Computed values

WC (11-20) surface (P-6m2, hexagonal), WC-type structure, 16.0 Å slab, relaxed in the 1×1 cell, cut between atomic planes 1.46 Å apart, with W and C outermost on both sides | r2SCAN (remark: r2SCAN probably overstates the clean faces' magnetism) | electron work function: 4.80 eV; vs measured: WC (P-6m2): work function = 4.3 eV
Si, In_Si-Fe_i complex, charge +1, spin 2, about Cs symmetry, nucleus: In with 4 Si at 2.50 to 2.65 Å and 1 Fe at 2.77 Å, part of the defect, 2.77 Å from the atom with the most spin | r2SCAN on HSE06 geometries (remark: the isotropic part lacks core polarization; in a test radical the isotropic part was over 25% off the all-electron value) | ¹¹⁵In isotropic hyperfine constant: -8.20 MHz | anisotropic ¹¹⁵In hyperfine interaction constant b (A∥ = a + 2b): 15.3 MHz
Cu2O(100) with 5.6 bridging OH per nm² (a model of copper's native oxide), reaction Ru(EtCp)2 → C14H17Ru* + H* (by C-H scission, and then H2O leaves to the gas, taking the surface's OH with it; Ru(EtCp)2 = bis(ethylcyclopentadienyl)ruthenium), 1.43 nm² cell, gas at 10 Pa | transition-state theory on optB88-vdW//r2SCAN+rVV10 (remark: not checked against measurements) | Arrhenius desorption energy E_des of the gaseous product, T = 250 °C: 0.40 eV | 250 °C desorption rate constant of the gaseous product, as log10(k/s⁻¹): 12.6
the gas-phase reaction InCl3(CO) → InCl3 + CO | a collision-limit estimate on r2SCAN-D4//PBE0-D3(BJ) (remark: not checked against measurements) | maximum possible log10 k∞ at 200 °C, k∞ in s⁻¹: 12.6
Cl⁻ formation from gaseous AlCl2(OH) by electron-induced ion-pair dissociation, leaving AlCl(OH)⁺ | CCSD(T)//ωB97X-D3(BJ) (remark: not checked against measurements) | 0 K thermochemical threshold energy: 9.06 eV
wurtzite BeO, stress-free, space group P63mc | HSE06 on r2SCAN+rVV10 geometries (remark: not checked against measurements; the wurtzite cell's phonons weren't tested) | calculated band gap: 9.60 eV
(32-52) twin boundary in hcp ruthenium | PBEsol (remark: not checked against measurements) | work of separation, W_sep: 5.46 J/m^2
Ag 2-atom cluster supported on TiN(111) with a complete F layer occupying the next layer of N sites, most favorable adsorption geometry found, cluster unreacted with the surface | PBEsol (remark: the same calculation in r2SCAN+rVV10 missed its lab check; an idealized termination) | binding energy per atom relative to isolated adatoms (positive = bound): 0.99 eV | E_(N−1) + E_1 − E_N (adsorbed clusters and isolated adatom): 1.97 eV | formation energy per atom with respect to bulk metal: 2.06 eV | E_b = (E_slab + n E_atom − E_cluster/slab)/n: 1.03 eV
hydroxylated (101) surface of α-cristobalite SiO2, 4.9 OH nm⁻², all single silanols, reaction O-GaEt2* + NH3 → O-GaEt(NH2)* + C2H6 (co-reactant's ligand exchange; following O-H* + GaEt3 → O-GaEt2* + C2H6; the grafted Ga is bonded to one O and one OH of the surface), 1.63 nm² slab cell | ωB97M-V//r2SCAN+rVV10 with a CCSD(T) cluster correction (remark: r2SCAN+rVV10 missed its lab check on barriers) | E_a from the adsorbed state: 1.40 eV | E_TS relative to separated reactants: 0.41 eV | E_b,rev referenced to the adsorbed products: 1.05 eV
gaseous OsOCl3, name: trichlorooxoosmium | ωB97X-D3(BJ) | zero-point vibrational energy: 0.186 eV | lowest harmonic frequency: 69 cm⁻¹ | highest harmonic frequency: 1069 cm⁻¹
bare Ir(111) slab, C atom (bonded to 2 H and O, and to Ir of the surface) of intact adsorbed HCHO, coverage 0.98 × 10¹⁴ cm⁻² | r2SCAN ΔSCF on r2SCAN+rVV10 geometries (remark: at best metastable, as a reacted form is lower) | C 1s core-level binding energy relative to E_F (calibrated against one experimental peak): 284.31 eV
am-InGaZnO4, Zn atom (bonded to 4 O; to 5 O without the defect; 2.14 Å from the defect) at an O vacancy (charge +2; the missing O was bonded to 1 In, 1 Ga and 1 Zn; nearest metals Ga at 2.1 Å, Zn at 2.1 Å, In at 2.5 Å, Ga at 3.0 Å and Zn at 3.4 Å) | r2SCAN (remark: not checked against measurements; a learned potential made the glass; without the cell's charged background, about 0.2 eV higher per unit of positive charge; with the core hole its sign may differ) | Zn 1s BE shift (initial state only) vs. mean Zn BE of the defect-free film: 0.46 eV | Zn 1s binding energy shift without final-state effects, relative to the same atom in the absence of the defect: 0.62 eV
the gas-phase ion-pair formation e⁻ + RuOCl → RuO⁺ + Cl⁻ + e⁻ | r2SCAN-D4//ωB97X-D3(BJ) (remark: not checked against measurements; a ground state's spin is unsure) | 0 K thermochemical threshold energy: 9.29 eV
the gas-phase reaction Ta(nPr)F4 → TaF4 + nPr | a collision-limit estimate on ωB97M-V//PBE0-D3(BJ) (remark: not checked against measurements) | maximum possible log10 k∞ at 200 °C, k∞ in s⁻¹: -10.8 | maximum possible log10 k∞ at 300 °C, k∞ in s⁻¹: -5.5 | maximum possible log10 k∞ at 400 °C, k∞ in s⁻¹: -1.8
gas-phase reaction LaCp3(AsH3) → LaCp3 + AsH3 | a collision-limit estimate on r2SCAN-D4//PBE0-D3(BJ) (remark: not checked against measurements; at the collision or kT/h limit) | maximum possible log10 k∞ at 300 °C, k∞ in s⁻¹: 13.1
tetragonal MgF2, point defect Cl_F | r2SCAN with HSE06 band edges (remark: an unsure finite-size correction; the carriers may be the host's own; a charge may not be stable; the host's gap may be too narrow) | (2+/1+) level relative to the valence band maximum: 0.60 eV | (2+/1+) level's depth below the conduction band minimum: 8.87 eV
gaseous Si(OH)(OtBu)2, name: bis(tert-butoxo)(hydroxo)silicon | ωB97M-V//ωB97X-D3(BJ) | positive-ion energy change on relaxing from the neutral's geometry: -1.57 eV | change in anion energy upon geometry optimization from the neutral structure: -0.93 eV
amorphous 2:1:1 indium-gallium-zinc oxide, O atom (neighbours In at 2.05 Å (which has 4 O), Ga at 2.07 Å (5 O), In at 2.14 Å (5 O), In at 2.40 Å (6 O); 3.67 Å from the defect) at an O vacancy holding two H (charge 0; as two H on metals; the missing O was bonded to 4 In; nearest metals In at 1.9 Å, In at 2.4 Å, In at 2.6 Å, In at 3.5 Å and In at 3.6 Å) | HSE06 ΔSCF on r2SCAN geometries (remark: not checked against measurements; a learned potential made the glass; includes a lasting rearrangement of the glass) | oxygen 1s core-level binding energy minus its mean value in the film without defects: 0.67 eV
CH2NH2* dissociation to CHNH2* + H* at the (111) surface of nickel | rev-vdW-DF2 (remark: this method missed its lab check) | intrinsic activation energy of the surface step, from the adsorbed reactant: 0.59 eV
added Hf atom in a-Ta4N5, inserted into the largest voids, then relaxed, average over sites | PBEsol on r2SCAN geometries (remark: not checked against measurements; a learned potential made the glass; the glass settled further at some sites) | solution energy referenced to bulk Hf: -1.68 eV
AlN, point defect C_Al, +1 charge state, excluding phonon scattering by free carriers, isotropic average | r2SCAN + T-matrix and Boltzmann transport (remark: this method missed its lab check on dopants that give free carriers; the defect's scattering is probably a little low) | κ_lat(300 K) at a defect concentration of 1×10¹⁷ cm⁻³: 344 W/m·K | κ_lat(300 K) at a defect concentration of 1×10¹⁸ cm⁻³: 343 W/m·K | lattice thermal conductivity at 300 K for a defect concentration of 1 × 10¹⁹ cm⁻³: 327 W/m·K | lattice thermal conductivity at 300 K for a defect concentration of 1 × 10²⁰ cm⁻³: 245 W/m·K | lattice thermal conductivity at 300 K for a defect concentration of 1 × 10²¹ cm⁻³: 123 W/m·K
reaction WFCl5(g) + e⁻ → WFCl4(g) + Cl⁻(g) | B2GP-PLYP-D3(BJ)//ωB97X-D3(BJ) (remark: not checked against measurements) | 0 K thermochemical threshold energy: -1.11 eV
isolated system of one neutral vanadium atom and one neutral ruthenium atom, lowest electronic state found, relative to the separated-atom limit | scalar-relativistic PBE0 (remark: not checked against measurements) | pair interaction energy at an interatomic distance of 0.6 Å: 951.9 eV | pair interaction energy at an interatomic distance of 0.7 Å: 525.5 eV | pair interaction energy at an interatomic distance of 0.8 Å: 291.7 eV | pair interaction energy at an interatomic distance of 0.9 Å: 166.2 eV | pair interaction energy at an interatomic distance of 1 Å: 96.03 eV | pair interaction energy at an interatomic distance of 1.1 Å: 55.04 eV
zinc-blende GaAs (F-43m), V on Ga's site, neutral, 2 unpaired electrons, 1e20 defects/cm³ | r2SCAN + T-matrix and Boltzmann transport (remark: this method missed its lab check; leaves out scattering by the defect's spin or reorientation) | κ_L (300 K, defect mass perturbation only): 41.1 W/m·K | κ_L (300 K, defect IFC perturbation only): 34.3 W/m·K